At the WC level, RuCo4Si10 (C2/m) shows a D(E) averaged from about 0.4 eV below to about 0.4 eV above EF of 0.333 states/eV per atom.
At the DFT-PBEsol level, Hf3Nb2O10 (I4/mmm) (biaxially strained by +1.2% in the (001) plane) (remark: doubtful: the average over energy may be far from the value at the Fermi level itself, and can even change the other way) shows a D(E) averaged from about 0.4 eV below to about 0.4 eV above EF of 0.521 states/eV per atom.
At the DFT-r2SCAN level, VPd3 (Fmmm) shows a D(E) averaged from about 0.4 eV below to about 0.4 eV above EF of 0.853 states/eV per atom and a maximum local spin moment of 1.637 Bohr magnetons.
According to DFT-PBEsol, Au3NiSn4 (Pmma) has a D(E) averaged from about 0.4 eV below to about 0.4 eV above EF of 0.381 states/eV per atom.
According to WC, Cr2WMoN4 (P3m1) (remark: doubtful) has a D(E) averaged from about 0.4 eV below to about 0.4 eV above EF of 0.584 states/eV per atom.
At the DFT-PBEsol level, La3FeAl2O9 (P4/mmm) (biaxially strained by +2.4% in the (001) plane) shows a D(E) averaged from about 0.4 eV below to about 0.4 eV above EF of 0.217 states/eV per atom, a spin polarization around the Fermi energy of -67.30 %, a strain energy Es of 14.49 meV per atom and an average in-plane stress (tensile positive) of 8.679 GPa.
According to DFT-PBE, Ta2MoSe8 (Cmmm) has a D(E) averaged from about 0.4 eV below to about 0.4 eV above EF of 0.584 states/eV per atom.
According to DFT-PBEsol, CrTaC2 (R-3m) (↑↓↑↓ spin stacking of (11-20) planes) has a D(E) averaged from about 0.4 eV below to about 0.4 eV above EF of 0.447 states/eV per atom, a maximum local spin moment of 1.579 Bohr magnetons and an energy relative to the FM-initialized state of -12.26 meV per Cr atom.
According to DFT-PBE, FeGa2Te4 (P-42m) (biaxially strained by +1% in the (001) plane) has a D(E) averaged from about 0.4 eV below to about 0.4 eV above EF of 0.388 states/eV per atom, a maximum local spin moment of 3.053 Bohr magnetons, a strain energy Es of 0.877 meV per atom and an average in-plane stress (tensile positive) of 0.485 GPa.
At the DFT-PBE level, LiFe6Ga4 (R-3m) shows a D(E) averaged from about 0.4 eV below to about 0.4 eV above EF of 0.553 states/eV per atom, a spin polarization around the Fermi energy of -36.19 % and a maximum local spin moment of 2.112 Bohr magnetons.
At the DFT-PBEsol level, Pt4GeSi3 (Pmc2_1) shows a D(E) averaged from about 0.4 eV below to about 0.4 eV above EF of 0.249 states/eV per atom.
According to revTPSS, Ti3Mo3Si5 (Cm) (at p = 6 GPa) has a D(E) averaged from about 0.4 eV below to about 0.4 eV above EF of 0.632 states/eV per atom.
According to optB88-vdW, Re2WTaTe8 (Pm) has a D(E) averaged from about 0.4 eV below to about 0.4 eV above EF of 0.464 states/eV per atom.
At the DFT (LDA) level, Pd2NiCd (Pmm2) (FM state) (remark: doubtful) shows a D(E) averaged from about 0.4 eV below to about 0.4 eV above EF of 0.941 states/eV per atom and a spin polarization around the Fermi energy of -19.22 %.
At the DFT-PBE level, HfZrN2 (P-3m1) (P-3m1 configuration, 38% heteroatomic pairs) shows a D(E) averaged from about 0.4 eV below to about 0.4 eV above EF of 0.264 states/eV per atom and an energy relative to the P3m1 ordering of 0.065 meV per atom.
According to DFT-PBEsol, CoZn5O6 (P3m1) (biaxially strained by -1% in the (0001) plane) (remark: doubtful) has a D(E) averaged from about 0.4 eV below to about 0.4 eV above EF of 0.183 states/eV per atom and a spin polarization around the Fermi energy of -80.01 %.